Computed values

| Compound | Space group | Case | Method | Computed energy gap [eV] |
|---|---|---|---|---|
| AlKMo2O8 | P-3m1 | - | r²SCAN | 4.32 |
| ordered Zr0.5Ti0.5Ge | Pmma | biaxially strained by +2% in the (001) plane, cell otherwise fixed | SCAN | 0.00 |
| Mg4CdZnO6 | P-3m1 | - | HSE06@PBE | 3.94 |
| Na2NiO2 | Immm | - | vdW-DF-cx | 0.44 |